Relaxed structures from a DFT study of C on O's site next to Fe on Ga's site in Ga2O3 (C2/m)

They can include metastable forms and reference structures, such as a clean host or a free molecule. Learned potentials proposed many of the starting structures, and made any amorphous part.

A periodic cell (CFeGa67O101, charge +1, net moment 4 μB), relaxed in HSE06:
170
Lattice="-3.3664 -4.563 -11.2802 -1.3865 -12.168 5.6401 -10.8923 6.084 -5.6401" pbc="T T T"
Ga -13.571 1.514 -15.266
O -13.09 -4.574 -13.478
O -13.099 -1.524 -13.489
O -13.113 1.512 -13.494
Ga -10.21 -0.041 -12.951
Ga -10.21 -3.06 -12.945
O -9.217 -4.576 -12.654
O -9.209 -1.549 -12.659
Ga -13.428 -6.088 -12.308
Ga -13.419 -3.048 -12.326
Ga -13.436 -0.006 -12.328
O -5.41 -4.572 -11.651
O -11.547 -6.096 -11.608
O -11.547 -3.047 -11.642
O -11.551 -0.001 -11.65
O -13.591 -7.613 -10.88
O -7.465 -6.09 -10.918
O -13.583 -4.584 -10.895
O -7.461 -3.051 -10.922
O -13.595 -1.52 -10.92
Ga -11.707 -10.639 -10.207
Ga -11.719 -7.604 -10.185
Ga -5.574 -6.091 -10.234
Ga -11.708 -4.568 -10.199
Ga -5.578 -3.047 -10.233
Ga -11.711 -1.519 -10.239
Ga -11.718 1.524 -10.248
O -9.807 -7.61 -9.864
O -3.657 -6.091 -9.928
O -9.795 -4.554 -9.913
O -9.799 -1.525 -9.916
O -9.785 1.52 -9.944
Ga -8.816 -9.137 -9.642
Ga -8.819 -6.08 -9.641
Ga -8.804 -3.039 -9.624
Ga -8.807 -0.016 -9.633
O -12.063 -12.173 -9.084
O -5.912 -7.61 -9.068
O -5.92 -4.575 -9.079
O -12.057 -3.03 -9.073
O -5.912 -1.525 -9.077
O -12.041 0.017 -9.082
O -11.939 3.09 -9.094
O -11.982 -9.118 -8.999
O -11.982 -6.094 -8.993
O -8.329 -12.193 -7.855
O -8.337 -3.021 -7.85
O -8.356 0.018 -7.856
O -8.436 -9.125 -7.843
O -8.44 -6.089 -7.841
Ga -5.448 -13.69 -7.295
Ga -5.426 -10.659 -7.302
Ga -5.412 -7.615 -7.301
Ga -5.452 -4.567 -7.306
Ga -11.603 -3.003 -7.299
Ga -5.47 -1.518 -7.299
Ga -11.598 0.019 -7.302
Ga -11.582 3.059 -7.289
Ga -11.535 -9.167 -7.211
Ga -11.54 -6.044 -7.206
O -4.445 -12.18 -7.005
O -10.583 -10.721 -7.004
O -4.437 -9.14 -7.009
O -4.453 -6.08 -7.015
O -10.589 -4.491 -6.994
O -4.481 -3.041 -7.014
O -10.603 -1.493 -7.011
O -10.605 1.535 -7.017
O -10.581 4.573 -7.036
Ga -8.681 -13.708 -6.693
Ga -8.668 -10.689 -6.695
Fe -8.643 -7.608 -6.666
Ga -8.678 -4.526 -6.689
Ga -2.58 -3.059 -6.716
Ga -8.692 -1.503 -6.69
Ga -8.701 1.528 -6.691
C -10.704 -7.605 -6.289
O -6.793 -13.7 -6.004
O -6.778 -10.66 -6.02
O -12.999 -9.134 -5.995
O -6.745 -7.609 -5.992
O -13.002 -6.071 -5.989
O -6.793 -4.558 -6.013
O -6.809 -1.509 -5.998
O -6.82 1.544 -6.022
O -8.839 -12.183 -5.278
O -8.773 -9.175 -5.274
O -8.777 -6.04 -5.267
O -2.718 -4.558 -5.27
O -8.85 -3.029 -5.267
O -2.799 -1.516 -5.275
O -8.86 0.009 -5.278
O -8.859 3.049 -5.296
O -10.926 -7.604 -4.87
Ga -6.956 -12.175 -4.594
Ga -6.907 -9.133 -4.59
Ga -13.278 -7.6 -4.65
Ga -6.914 -6.077 -4.582
Ga -6.979 -3.041 -4.584
Ga -6.987 0.003 -4.589
Ga -6.964 3.042 -4.603
O -5.052 -15.218 -4.272
O -5.045 -12.168 -4.27
O -5.017 -9.127 -4.268
O -5.024 -6.086 -4.262
O -11.172 -4.557 -4.289
O -5.075 -3.055 -4.261
O -11.189 -1.513 -4.264
O -5.082 0.016 -4.268
O -11.183 1.522 -4.268
Ga -4.074 -13.694 -3.974
Ga -4.047 -10.654 -3.978
Ga -10.103 -9.207 -4.015
Ga -4.032 -7.605 -3.975
Ga -10.103 -5.998 -4.003
Ga -4.056 -4.557 -3.976
Ga -10.198 -3.021 -3.971
Ga -4.136 -1.516 -3.967
Ga -10.196 0.004 -3.971
Ga -10.192 3.04 -3.981
O -7.292 -10.645 -3.44
O -7.286 -7.606 -3.438
O -7.304 -4.568 -3.422
O -7.306 -1.522 -3.422
O -7.317 1.526 -3.439
O -3.631 -13.687 -2.197
O -3.607 -10.637 -2.202
O -9.787 -9.089 -2.247
O -3.587 -7.6 -2.199
O -9.78 -6.107 -2.233
O -3.583 -4.552 -2.206
O -9.733 -3.051 -2.193
O -3.598 -1.524 -2.216
O -3.585 1.504 -2.214
Ga -6.848 -10.636 -1.662
Ga -6.833 -7.598 -1.66
Ga -6.842 -4.562 -1.645
Ga -6.852 -1.528 -1.644
O -5.874 -12.161 -1.369
O -5.851 -9.121 -1.369
O -5.843 -6.079 -1.371
O -11.981 -4.561 -1.365
O -5.855 -3.043 -1.348
Ga -3.972 -12.149 -1.07
Ga -3.94 -9.118 -1.041
Ga -10.071 -7.6 -1.025
Ga -3.93 -6.079 -1.048
Ga -10.075 -4.559 -1.027
Ga -3.936 -3.041 -1.047
Ga -3.936 -0.006 -1.05
O -2.05 -9.122 -0.359
O -8.192 -7.6 -0.377
O -2.045 -6.076 -0.361
O -2.042 -3.036 -0.368
O -8.19 -4.575 -0.345
O -4.112 -10.643 0.377
O -4.095 -7.604 0.365
O -10.23 -6.072 0.369
O -4.095 -4.559 0.364
Ga -2.216 -10.643 1.039
Ga -2.204 -4.566 1.049
Ga -2.212 -7.605 1.05
O -6.444 -9.124 1.369
O -6.429 -6.097 1.362
Ga -5.462 -10.644 1.66
Ga -5.441 -7.615 1.656
O -2.434 -12.206 2.189
O -2.529 -9.136 2.207
O -2.546 -6.084 2.21
Ga -2.075 -12.164 3.993

A periodic cell (CFeGa67O101, net moment 5 μB), relaxed in HSE06:
170
Lattice="-3.3664 -4.563 -11.2802 -1.3865 -12.168 5.6401 -10.8923 6.084 -5.6401" pbc="T T T"
Ga -13.567 1.513 -15.27
O -13.093 -4.576 -13.481
O -13.105 -1.529 -13.491
O -13.125 1.505 -13.496
Ga -10.212 -0.019 -12.95
Ga -10.214 -3.051 -12.945
O -9.218 -4.566 -12.656
O -9.218 -1.538 -12.659
Ga -13.428 -6.094 -12.312
Ga -13.43 -3.051 -12.326
Ga -13.447 -0.009 -12.328
O -5.407 -4.568 -11.653
O -11.559 -0.01 -11.653
O -11.546 -6.097 -11.617
O -11.553 -3.047 -11.645
O -13.59 -7.613 -10.893
O -7.461 -6.086 -10.918
O -13.59 -4.58 -10.902
O -7.462 -3.051 -10.916
O -13.604 -1.526 -10.921
Ga -11.727 1.524 -10.251
Ga -11.714 -10.636 -10.206
Ga -11.719 -7.604 -10.182
Ga -5.571 -6.09 -10.231
Ga -11.712 -4.571 -10.199
Ga -5.57 -3.043 -10.237
Ga -11.714 -1.52 -10.243
O -3.653 -6.093 -9.934
O -9.796 -4.554 -9.922
O -9.802 -1.523 -9.915
O -9.799 1.518 -9.941
O -9.801 -7.608 -9.827
Ga -8.805 -9.143 -9.627
Ga -8.808 -6.071 -9.627
Ga -8.807 -3.038 -9.618
Ga -8.812 -0.008 -9.635
O -12.072 -12.172 -9.085
O -5.9 -7.611 -9.069
O -5.898 -4.567 -9.084
O -12.06 -3.03 -9.076
O -5.902 -1.524 -9.077
O -12.049 0.012 -9.084
O -11.955 3.085 -9.093
O -12.008 -9.125 -9.018
O -12.006 -6.085 -9.012
O -8.336 -9.17 -7.864
O -8.337 -6.042 -7.863
O -8.36 0.016 -7.857
O -8.336 -12.192 -7.848
O -8.339 -3.018 -7.846
Ga -5.448 -13.692 -7.297
Ga -5.434 -10.663 -7.302
Ga -5.438 -7.617 -7.288
Ga -5.454 -4.566 -7.305
Ga -11.598 -3.023 -7.301
Ga -5.463 -1.519 -7.299
Ga -11.599 0.01 -7.306
Ga -11.585 3.054 -7.297
Ga -11.55 -9.115 -7.216
Ga -11.551 -6.095 -7.211
O -4.443 -12.183 -7.012
O -10.593 -10.697 -7.02
O -4.447 -9.141 -7.014
O -4.463 -6.087 -7.017
O -10.594 -4.513 -7.012
O -4.475 -3.041 -7.014
O -10.607 -1.502 -7.014
O -10.609 1.529 -7.017
O -10.588 4.569 -7.036
Ga -8.688 -13.7 -6.684
Ga -8.676 -10.672 -6.688
Fe -8.659 -7.606 -6.711
Ga -8.681 -4.54 -6.684
Ga -2.576 -3.061 -6.708
Ga -8.693 -1.506 -6.687
Ga -8.7 1.532 -6.705
C -10.662 -7.605 -6.37
O -6.791 -13.705 -6.004
O -6.767 -10.686 -6.01
O -13.021 -9.169 -5.991
O -6.742 -7.61 -5.961
O -13.02 -6.037 -5.985
O -6.777 -4.531 -6.003
O -6.803 -1.5 -6.001
O -6.817 1.545 -6.023
O -8.842 -12.196 -5.274
O -2.734 -4.577 -5.269
O -8.847 -3.015 -5.268
O -2.769 -1.514 -5.272
O -8.857 0.009 -5.28
O -8.86 3.046 -5.301
O -8.756 -9.242 -5.24
O -8.759 -5.973 -5.235
O -11.005 -7.605 -4.846
Ga -13.206 -7.603 -4.669
Ga -6.949 -12.171 -4.597
Ga -6.922 -9.133 -4.582
Ga -6.928 -6.076 -4.575
Ga -6.967 -3.04 -4.589
Ga -6.981 0.003 -4.593
Ga -6.97 3.046 -4.605
O -5.042 -15.216 -4.276
O -5.034 -12.175 -4.27
O -5.022 -9.128 -4.263
O -5.033 -6.085 -4.253
O -11.183 -4.558 -4.29
O -5.059 -3.038 -4.257
O -11.185 -1.52 -4.269
O -5.073 0.018 -4.264
O -11.18 1.517 -4.273
Ga -4.058 -13.697 -3.974
Ga -4.051 -10.654 -3.978
Ga -10.135 -9.179 -4.046
Ga -4.042 -7.605 -3.975
Ga -10.134 -6.03 -4.036
Ga -4.066 -4.555 -3.974
Ga -10.196 -3.034 -3.979
Ga -4.102 -1.507 -3.97
Ga -10.195 -0.003 -3.975
Ga -10.193 3.036 -3.985
O -7.263 -10.659 -3.425
O -7.294 -7.605 -3.423
O -7.271 -4.549 -3.41
O -7.3 -1.518 -3.424
O -7.315 1.527 -3.442
O -9.803 -9.092 -2.262
O -9.794 -6.109 -2.251
O -3.623 -13.69 -2.196
O -3.619 -10.635 -2.2
O -3.593 -7.598 -2.199
O -3.589 -4.549 -2.204
O -9.732 -3.054 -2.201
O -3.597 -1.517 -2.209
O -3.592 1.512 -2.208
Ga -6.834 -10.639 -1.652
Ga -6.834 -7.595 -1.654
Ga -6.831 -4.555 -1.637
Ga -6.847 -1.522 -1.647
O -5.865 -12.166 -1.355
O -5.852 -9.116 -1.357
O -5.841 -6.077 -1.363
O -11.982 -4.563 -1.367
O -5.851 -3.033 -1.328
Ga -3.963 -12.152 -1.06
Ga -3.941 -9.116 -1.037
Ga -10.073 -7.601 -1.046
Ga -3.929 -6.077 -1.045
Ga -10.072 -4.567 -1.044
Ga -3.931 -3.036 -1.043
Ga -3.937 -0.001 -1.044
O -2.052 -9.114 -0.363
O -8.198 -7.601 -0.379
O -2.045 -6.076 -0.365
O -8.189 -4.574 -0.353
O -2.04 -3.037 -0.368
O -4.122 -10.624 0.382
O -4.097 -7.598 0.371
O -10.233 -6.076 0.357
O -4.093 -4.558 0.363
Ga -2.221 -10.647 1.037
Ga -2.207 -7.61 1.046
Ga -2.203 -4.568 1.052
O -6.451 -9.116 1.374
O -6.433 -6.094 1.356
Ga -5.466 -10.634 1.666
Ga -5.443 -7.608 1.664
O -2.447 -12.207 2.19
O -2.533 -9.136 2.207
O -2.53 -6.091 2.204
Ga -2.077 -12.166 3.986

A periodic cell (CFeGa67O101, charge -1, net moment 4 μB), relaxed in HSE06:
170
Lattice="-3.3664 -4.563 -11.2802 -1.3865 -12.168 5.6401 -10.8923 6.084 -5.6401" pbc="T T T"
Ga -13.555 1.515 -15.265
O -13.1 -4.569 -13.493
O -13.11 -1.529 -13.489
O -13.114 1.509 -13.488
Ga -10.209 -3.057 -12.943
Ga -10.214 -0.028 -12.948
O -9.214 -4.569 -12.65
O -9.219 -1.543 -12.651
Ga -13.436 -6.09 -12.33
Ga -13.451 -3.049 -12.332
Ga -13.454 -0.007 -12.327
O -11.556 -3.047 -11.652
O -11.561 -0.02 -11.65
O -11.55 -6.089 -11.649
O -5.406 -4.564 -11.645
O -13.6 -7.609 -10.923
O -7.462 -6.083 -10.912
O -13.61 -4.557 -10.932
O -7.462 -3.048 -10.908
O -13.614 -1.524 -10.922
Ga -11.719 -10.655 -10.236
Ga -11.726 -7.606 -10.201
Ga -5.569 -6.084 -10.226
Ga -11.718 -4.555 -10.239
Ga -5.558 -3.039 -10.237
Ga -11.718 -1.514 -10.245
Ga -11.722 1.527 -10.243
O -9.801 -7.604 -9.851
O -3.651 -6.089 -9.921
O -9.802 -4.557 -9.917
O -9.803 -1.521 -9.911
O -9.807 1.517 -9.911
Ga -8.801 -9.138 -9.599
Ga -8.802 -6.07 -9.602
Ga -8.811 -3.04 -9.613
Ga -8.811 0.001 -9.627
O -12.069 -12.185 -9.083
O -12.093 -9.161 -9.094
O -5.893 -7.606 -9.073
O -12.091 -6.049 -9.095
O -5.878 -4.554 -9.083
O -12.064 -3.024 -9.086
O -5.889 -1.522 -9.074
O -12.059 0.008 -9.082
O -12.052 3.05 -9.075
O -8.224 -9.212 -7.873
O -8.224 -5.997 -7.875
O -8.341 -12.191 -7.838
O -8.34 -3.017 -7.844
O -8.352 0.009 -7.85
Ga -5.457 -10.656 -7.302
Ga -11.592 -9.144 -7.298
Ga -5.463 -7.61 -7.285
Ga -11.591 -6.065 -7.299
Ga -5.456 -4.562 -7.301
Ga -11.598 -3.013 -7.31
Ga -5.443 -1.52 -7.298
Ga -11.599 0.016 -7.308
Ga -11.596 3.048 -7.303
O -4.456 -12.175 -7.02
O -10.605 -10.701 -7.026
O -4.466 -9.135 -7.022
C -10.544 -7.605 -6.971
O -4.469 -6.085 -7.018
O -10.603 -4.508 -7.03
O -4.459 -3.042 -7.01
O -10.605 -1.496 -7.019
O -10.606 1.529 -7.014
O -10.603 4.564 -7.021
Ga -8.689 -13.695 -6.675
Ga -8.689 -10.654 -6.679
Fe -8.701 -7.604 -6.74
Ga -8.688 -4.554 -6.683
Ga -2.551 -3.051 -6.686
Ga -8.688 -1.511 -6.686
Ga -8.689 1.528 -6.696
O -6.787 -13.705 -6.001
O -6.773 -10.688 -5.992
O -12.974 -9.171 -5.99
O -12.972 -6.038 -5.989
O -6.773 -4.524 -5.993
O -6.788 -1.503 -6.004
O -6.795 1.526 -6.006
O -6.742 -7.607 -5.948
O -8.844 -12.197 -5.268
O -2.728 -4.579 -5.274
O -8.842 -3.014 -5.275
O -2.712 -1.517 -5.272
O -8.848 0.005 -5.28
O -8.853 3.035 -5.285
O -8.8 -9.23 -5.229
O -8.799 -5.981 -5.231
Ga -6.944 -12.167 -4.594
Ga -6.95 -9.127 -4.588
Ga -13.101 -7.604 -4.609
Ga -6.953 -6.083 -4.587
Ga -6.949 -3.042 -4.596
Ga -6.956 -0.002 -4.598
Ga -6.964 3.037 -4.599
O -5.028 -15.212 -4.274
O -5.026 -12.177 -4.267
O -5.035 -9.131 -4.256
O -11.17 -7.607 -4.322
O -5.04 -6.079 -4.251
O -11.189 -4.562 -4.274
O -5.034 -3.028 -4.259
O -11.179 -1.526 -4.28
O -5.042 0.007 -4.26
O -11.18 1.516 -4.279
Ga -4.04 -13.695 -3.975
Ga -4.048 -10.651 -3.979
Ga -10.183 -9.136 -4.007
Ga -4.059 -7.604 -3.978
Ga -10.182 -6.078 -4.009
Ga -4.06 -4.557 -3.972
Ga -10.192 -3.047 -3.99
Ga -4.048 -1.51 -3.972
Ga -10.196 -0.005 -3.986
Ga -10.195 3.036 -3.985
O -7.259 -10.661 -3.42
O -7.299 -7.605 -3.418
O -7.261 -4.546 -3.419
O -7.287 -1.519 -3.434
O -7.3 1.515 -3.439
O -3.601 -13.692 -2.197
O -3.608 -10.639 -2.2
O -9.752 -9.123 -2.218
O -3.602 -7.599 -2.2
O -9.748 -6.087 -2.221
O -3.599 -4.555 -2.197
O -9.736 -3.046 -2.213
O -3.595 -1.518 -2.197
O -3.597 1.516 -2.197
Ga -6.836 -7.6 -1.653
Ga -6.838 -1.526 -1.658
Ga -6.824 -10.647 -1.649
Ga -6.829 -4.558 -1.646
O -5.843 -12.169 -1.353
O -5.85 -9.119 -1.354
O -5.847 -6.082 -1.357
O -11.985 -4.565 -1.373
O -5.846 -3.037 -1.339
Ga -10.076 -7.604 -1.061
Ga -10.067 -4.567 -1.055
Ga -3.932 -12.164 -1.043
Ga -3.938 -9.119 -1.039
Ga -3.935 -6.079 -1.04
Ga -3.932 -3.038 -1.034
Ga -3.933 -0.001 -1.036
O -2.05 -9.106 -0.368
O -8.188 -7.607 -0.367
O -2.046 -6.077 -0.369
O -8.183 -4.564 -0.366
O -2.042 -3.04 -0.361
O -10.243 -6.097 0.346
O -4.111 -10.623 0.374
O -4.1 -7.596 0.373
O -4.098 -4.558 0.369
Ga -2.212 -10.651 1.042
Ga -2.203 -7.611 1.041
Ga -2.207 -4.565 1.053
O -6.439 -9.12 1.38
O -6.438 -6.087 1.37
Ga -5.447 -10.637 1.67
Ga -5.444 -7.602 1.673
O -2.542 -12.174 2.207
O -2.539 -9.13 2.204
O -2.518 -6.096 2.196
Ga -2.083 -12.167 3.978
Ga -2.081 -9.129 3.979

A periodic cell (CFeGa67O101, charge +1, net moment 4 μB), relaxed in DD-r2SCAN (26.5% exact exchange):
170
Lattice="-3.3153 -4.5262 -11.2031 -1.3831 -12.0698 5.6015 -10.7797 6.0349 -5.6015" pbc="T T T"
Ga -13.408 1.502 -15.161
O -12.931 -4.539 -13.387
O -12.94 -1.512 -13.397
O -12.954 1.501 -13.402
Ga -10.092 -3.037 -12.858
Ga -10.094 -0.044 -12.864
O -9.102 -4.54 -12.571
O -9.094 -1.538 -12.576
Ga -13.275 -6.04 -12.226
Ga -13.264 -3.025 -12.241
Ga -13.282 -0.005 -12.243
O -5.333 -4.535 -11.567
O -11.411 -3.023 -11.559
O -11.416 -0.002 -11.567
O -11.412 -6.049 -11.528
O -7.371 -3.027 -10.851
O -13.444 -7.552 -10.811
O -7.375 -6.041 -10.848
O -13.435 -4.547 -10.826
O -13.447 -1.509 -10.85
Ga -5.501 -6.042 -10.164
Ga -5.506 -3.023 -10.164
Ga -11.58 -1.507 -10.17
Ga -11.588 1.511 -10.177
Ga -11.578 -10.556 -10.141
Ga -11.589 -7.544 -10.12
Ga -11.578 -4.531 -10.133
O -3.604 -6.043 -9.857
O -9.675 1.509 -9.876
O -9.696 -7.549 -9.791
O -9.684 -4.517 -9.844
O -9.688 -1.512 -9.846
Ga -8.709 -9.065 -9.577
Ga -8.711 -6.03 -9.577
Ga -8.696 -3.014 -9.558
Ga -8.7 -0.014 -9.567
O -11.94 -12.076 -9.022
O -5.844 -7.549 -9.004
O -5.853 -4.538 -9.016
O -11.933 -3.006 -9.012
O -5.846 -1.513 -9.015
O -11.916 0.016 -9.019
O -11.815 3.064 -9.032
O -11.862 -9.047 -8.943
O -11.862 -6.043 -8.936
O -8.226 -12.096 -7.802
O -8.324 -9.058 -7.794
O -8.328 -6.033 -7.792
O -8.233 -2.995 -7.797
O -8.253 0.019 -7.803
Ga -5.365 -10.573 -7.252
Ga -5.34 -7.553 -7.253
Ga -5.39 -4.53 -7.256
Ga -11.484 -2.976 -7.251
Ga -5.408 -1.506 -7.25
Ga -11.478 0.019 -7.252
Ga -5.386 -13.579 -7.245
Ga -11.425 -9.103 -7.168
Ga -11.431 -5.987 -7.163
Ga -11.463 3.034 -7.24
O -4.386 -12.082 -6.96
O -10.466 -10.637 -6.962
O -4.375 -9.069 -6.964
O -4.391 -6.029 -6.969
O -10.473 -4.453 -6.952
O -4.423 -3.016 -6.969
O -10.486 -1.481 -6.967
O -10.488 1.522 -6.972
O -10.467 4.536 -6.99
Ga -2.54 -3.033 -6.668
Ga -8.582 -13.598 -6.647
Ga -8.57 -10.603 -6.649
Fe -8.526 -7.546 -6.624
Ga -8.581 -4.489 -6.644
Ga -8.594 -1.491 -6.644
Ga -8.602 1.516 -6.647
C -10.619 -7.543 -6.253
O -6.713 -13.589 -5.959
O -6.698 -10.574 -5.973
O -12.864 -9.066 -5.953
O -6.713 -4.522 -5.967
O -6.729 -1.497 -5.954
O -6.739 1.532 -5.978
O -6.654 -7.548 -5.947
O -12.867 -6.016 -5.946
O -8.765 3.024 -5.264
O -8.746 -12.084 -5.246
O -8.681 -9.099 -5.24
O -8.686 -5.994 -5.234
O -2.683 -4.523 -5.237
O -8.757 -3.005 -5.236
O -2.756 -1.505 -5.242
O -8.767 0.009 -5.247
O -10.837 -7.542 -4.825
Ga -6.88 -12.077 -4.563
Ga -6.832 -9.062 -4.557
Ga -13.127 -7.539 -4.619
Ga -6.902 -3.016 -4.555
Ga -6.911 0.003 -4.56
Ga -6.89 3.017 -4.573
Ga -6.839 -6.026 -4.549
O -11.059 -4.521 -4.261
O -4.996 -15.096 -4.24
O -4.989 -12.07 -4.238
O -4.96 -9.054 -4.236
O -4.968 -6.037 -4.228
O -5.016 -3.03 -4.229
O -11.075 -1.5 -4.233
O -5.024 0.015 -4.237
O -11.069 1.51 -4.236
Ga -3.993 -10.569 -3.951
Ga -10 -9.127 -3.989
Ga -10.001 -5.955 -3.978
Ga -10.079 3.015 -3.954
Ga -4.02 -13.584 -3.947
Ga -3.978 -7.544 -3.947
Ga -4.003 -4.52 -3.948
Ga -10.088 -2.998 -3.945
Ga -4.077 -1.504 -3.942
Ga -10.084 0.003 -3.944
O -7.222 -10.56 -3.414
O -7.215 -7.545 -3.415
O -7.233 -4.529 -3.398
O -7.236 -1.51 -3.4
O -7.247 1.513 -3.416
O -3.582 -13.577 -2.183
O -3.559 -10.552 -2.187
O -9.682 -9.014 -2.233
O -3.537 -7.538 -2.184
O -9.676 -6.058 -2.22
O -3.532 -4.515 -2.191
O -9.627 -3.028 -2.181
O -3.547 -1.512 -2.202
O -3.534 1.491 -2.2
Ga -6.781 -10.551 -1.65
Ga -6.767 -7.537 -1.649
Ga -6.775 -4.525 -1.635
Ga -6.786 -1.516 -1.636
O -5.811 -12.064 -1.362
O -5.789 -9.047 -1.362
O -5.78 -6.029 -1.365
O -11.861 -4.524 -1.359
O -5.791 -3.019 -1.342
Ga -3.928 -12.052 -1.06
Ga -3.897 -9.044 -1.033
Ga -9.971 -7.538 -1.018
Ga -3.886 -6.03 -1.041
Ga -9.974 -4.523 -1.022
Ga -3.891 -3.016 -1.04
Ga -3.892 -0.007 -1.042
O -2.025 -9.047 -0.353
O -8.109 -7.539 -0.372
O -2.019 -6.027 -0.355
O -2.016 -3.012 -0.36
O -8.106 -4.538 -0.342
O -4.074 -10.555 0.371
O -4.057 -7.541 0.359
O -10.134 -6.023 0.362
O -4.056 -4.522 0.357
Ga -2.196 -10.555 1.032
Ga -2.191 -7.542 1.042
Ga -2.183 -4.529 1.041
O -6.385 -9.05 1.362
O -6.371 -6.049 1.354
Ga -5.406 -10.558 1.649
Ga -5.384 -7.554 1.645
O -2.419 -12.107 2.175
O -2.514 -9.061 2.193
O -2.531 -6.034 2.196
Ga -2.065 -12.065 3.965

A periodic cell (CFeGa67O101, net moment 5 μB), relaxed in DD-r2SCAN (26.5% exact exchange):
170
Lattice="-3.3153 -4.5262 -11.2031 -1.3831 -12.0698 5.6015 -10.7797 6.0349 -5.6015" pbc="T T T"
Ga -13.405 1.499 -15.165
O -12.934 -4.541 -13.39
O -12.947 -1.518 -13.399
O -12.967 1.492 -13.404
Ga -10.097 -3.028 -12.857
Ga -10.096 -0.022 -12.863
O -9.103 -4.531 -12.572
O -9.104 -1.527 -12.575
Ga -13.276 -6.046 -12.229
Ga -13.277 -3.029 -12.241
Ga -13.294 -0.01 -12.243
O -5.331 -4.532 -11.568
O -11.418 -3.025 -11.562
O -11.425 -0.013 -11.569
O -11.411 -6.05 -11.535
O -13.456 -1.515 -10.851
O -13.444 -7.553 -10.825
O -7.372 -6.038 -10.846
O -13.443 -4.544 -10.833
O -7.373 -3.027 -10.845
Ga -5.499 -6.041 -10.161
Ga -5.498 -3.02 -10.167
Ga -11.585 -1.509 -10.174
Ga -11.598 1.509 -10.181
Ga -11.585 -10.553 -10.14
Ga -11.591 -7.544 -10.116
Ga -11.582 -4.534 -10.133
O -3.601 -6.045 -9.863
O -9.686 -4.518 -9.851
O -9.689 1.504 -9.872
O -9.693 -7.548 -9.754
O -9.692 -1.512 -9.845
Ga -8.699 -9.071 -9.559
Ga -8.701 -6.023 -9.56
Ga -8.7 -3.015 -9.551
Ga -8.704 -0.008 -9.569
O -11.949 -12.076 -9.023
O -11.89 -9.055 -8.962
O -5.834 -7.55 -9.006
O -11.888 -6.035 -8.956
O -5.832 -4.531 -9.021
O -11.936 -3.007 -9.015
O -5.836 -1.513 -9.014
O -11.925 0.01 -9.021
O -11.831 3.059 -9.032
O -8.233 -12.095 -7.795
O -8.229 -9.099 -7.809
O -8.23 -5.992 -7.809
O -8.236 -2.994 -7.793
O -8.257 0.015 -7.803
Ga -5.373 -10.578 -7.252
Ga -5.392 -4.531 -7.255
Ga -11.479 -2.999 -7.252
Ga -11.479 0.009 -7.256
Ga -5.387 -13.582 -7.247
Ga -11.44 -9.049 -7.173
Ga -5.372 -7.557 -7.24
Ga -11.441 -6.041 -7.169
Ga -5.401 -1.508 -7.25
Ga -11.467 3.027 -7.248
O -4.385 -12.085 -6.967
O -10.477 -10.613 -6.976
O -4.387 -9.069 -6.969
O -4.403 -6.038 -6.972
O -10.478 -4.478 -6.969
O -4.417 -3.017 -6.968
O -10.49 -1.491 -6.969
O -10.493 1.515 -6.971
O -10.474 4.531 -6.99
Fe -8.555 -7.546 -6.655
Ga -2.537 -3.037 -6.66
Ga -8.602 1.519 -6.659
Ga -8.59 -13.591 -6.638
Ga -8.578 -10.588 -6.64
Ga -8.584 -4.504 -6.638
Ga -8.596 -1.495 -6.641
C -10.555 -7.545 -6.348
O -6.711 -13.596 -5.959
O -6.687 -10.601 -5.963
O -6.697 -4.496 -5.957
O -6.723 -1.49 -5.956
O -6.737 1.531 -5.978
O -12.884 -9.101 -5.949
O -6.656 -7.55 -5.915
O -12.883 -5.985 -5.943
O -8.767 3.02 -5.268
O -8.749 -12.098 -5.242
O -8.664 -9.165 -5.205
O -8.667 -5.929 -5.201
O -2.699 -4.542 -5.236
O -8.754 -2.993 -5.237
O -2.728 -1.504 -5.24
O -8.764 0.008 -5.248
O -10.904 -7.544 -4.803
Ga -6.874 -12.075 -4.565
Ga -13.057 -7.543 -4.639
Ga -6.891 -3.015 -4.559
Ga -6.905 0.002 -4.563
Ga -6.896 3.02 -4.574
Ga -6.845 -9.062 -4.548
Ga -6.852 -6.027 -4.542
O -11.07 -4.523 -4.26
O -4.986 -15.095 -4.244
O -4.978 -12.079 -4.237
O -4.965 -9.056 -4.23
O -4.975 -6.036 -4.218
O -5.002 -3.013 -4.224
O -11.071 -1.509 -4.237
O -5.016 0.016 -4.232
O -11.066 1.503 -4.241
Ga -3.996 -10.571 -3.95
Ga -10.032 -9.101 -4.018
Ga -10.032 -5.988 -4.009
Ga -10.085 -3.012 -3.952
Ga -10.082 3.01 -3.957
Ga -4.005 -13.588 -3.946
Ga -3.988 -7.545 -3.947
Ga -4.013 -4.519 -3.945
Ga -4.044 -1.495 -3.944
Ga -10.084 -0.004 -3.948
O -7.193 -10.575 -3.4
O -7.221 -7.545 -3.399
O -7.2 -4.512 -3.386
O -7.23 -1.506 -3.401
O -7.245 1.513 -3.418
O -3.574 -13.581 -2.182
O -3.571 -10.55 -2.185
O -9.698 -9.019 -2.247
O -3.544 -7.537 -2.183
O -9.689 -6.061 -2.238
O -3.539 -4.513 -2.188
O -9.626 -3.031 -2.188
O -3.547 -1.506 -2.194
O -3.542 1.498 -2.193
Ga -6.768 -10.555 -1.639
Ga -6.767 -7.535 -1.642
Ga -6.764 -4.519 -1.626
Ga -6.781 -1.51 -1.638
O -5.778 -6.028 -1.355
O -11.863 -4.527 -1.361
O -5.802 -12.07 -1.347
O -5.789 -9.044 -1.349
O -5.788 -3.009 -1.321
Ga -3.919 -12.056 -1.051
Ga -3.897 -9.044 -1.029
Ga -9.973 -7.541 -1.038
Ga -3.886 -6.029 -1.036
Ga -9.972 -4.532 -1.038
Ga -3.888 -3.012 -1.034
Ga -3.893 -0.002 -1.036
O -2.027 -9.041 -0.356
O -8.115 -7.54 -0.373
O -2.02 -6.028 -0.358
O -2.015 -3.014 -0.36
O -8.106 -4.538 -0.348
O -10.138 -6.029 0.35
O -4.085 -10.538 0.377
O -4.059 -7.537 0.365
O -4.055 -4.522 0.359
Ga -2.201 -10.56 1.03
Ga -2.187 -7.548 1.039
Ga -2.183 -4.531 1.045
O -6.392 -9.043 1.368
O -6.375 -6.046 1.351
Ga -5.41 -10.549 1.656
Ga -5.387 -7.548 1.653
O -2.432 -12.11 2.175
O -2.518 -9.062 2.193
O -2.515 -6.043 2.19
Ga -2.067 -12.069 3.957
